Task: estimate the DFT-r2SCAN result for Al5Hf3 [Pmmm].
Answer: V/N 18 A^3/atom

Task: estimate the DFT-r2SCAN result for Ga5Au3Sc2 [Cmc2_1].
Answer: electronic density of states at the Fermi level N(EF) 0.25 per eV per atom

Q: What does DFT-r2SCAN give for SrNbGe3 [P63/mmc]?
A: The Sr 4d PDOS at EF (states/eV/Sr atom) is 0.10, the Nb 4d PDOS at EF (states/eV/Nb atom) is 0.62, the Ge 4s PDOS at EF (states/eV/Ge atom) is 0.020 and the Ge 4p PDOS at EF (states/eV/Ge atom) is 0.17.

Task: estimate the DFT-r2SCAN result for AlTlF4 [P4/mmm].
Answer: density-of-states mass of conduction electrons 1.3 m₀, electron effective density of states (Nc) at room temperature 3.5e+19 cm^-3, E_CB2 − E_CB1 2.34 eV, mh* 1.4 m₀, effective hole mass for density of states calculations 3.3 m₀ and effective density of states in the valence band at room temperature 1.5e+20 cm^-3

Task: estimate the DFT-r2SCAN result for IrFeCr2 [Immm].
Answer: interband imaginary permittivity ε″ at 3 eV 23 and interband imaginary permittivity ε″ at 5 eV 8.7

Task: estimate the r2SCAN+U result for Zn3Al4Cr2O12 [C2/m].
Answer: average electron effective mass 1.90 m₀

Task: estimate the r2SCAN+rVV10 result for Ta3TeI7 [P3m1].
Answer: V/N 32 A^3/atom

Task: estimate the DFT-r2SCAN result for PbCo6Y12 [Im-3].
Answer: magnetic moment per atom 0.0 μ_B/atom

Task: estimate the DFT-r2SCAN result for CsK2AuO2 [Pnma].
Answer: density-of-states mass of conduction electrons 4.8 m₀, electron effective density of states (Nc) at room temperature 2.6e+20 cm^-3, E_CB2 − E_CB1 0.00 eV, mh* 17 m₀, effective hole mass for density of states calculations 21 m₀ and effective density of states in the valence band at room temperature 2.4e+21 cm^-3

Task: estimate the DFT-r2SCAN result for antiperovskite InSc3N [Pm-3m].
Answer: average Bader volume per Sc atom 11.9 Å³, average Bader volume per In atom 37.9 Å³ and average Bader volume per N atom 14.9 Å³

Q: What does DFT-r2SCAN give for Ag2NbHfGe4 [P4mm]?
A: The elastic stiffness C11 is 205 GPa, the elastic stiffness C12 is 126 GPa, the elastic stiffness C13 is 81.9 GPa, the elastic stiffness C33 is 169 GPa, the elastic stiffness C44 is 67.4 GPa and the elastic stiffness C66 is 114 GPa.

Q: What does DFT-r2SCAN give for Sn3Al3La2 [Pmmm]?
A: The La 5d orbital occupancy per atom is 2.6, the lanthanum 5d band centre (filled states only, Fermi level at zero) is -2.50 eV, the La 4f orbital occupancy per atom is 0.2, the lanthanum 4f band centre (filled states only, Fermi level at zero) is -1.14 eV, the Al 3p orbital occupancy per atom is 1.8 and the aluminum 3p band centre (filled states only, Fermi level at zero) is -2.95 eV.